We ran r²SCAN on AlAs (F4̄3m) (isotropic in-plane tensile strain, (100) orientation, out-of-plane lattice spacing optimized) and found that its initial biaxial modulus is 120 GPa.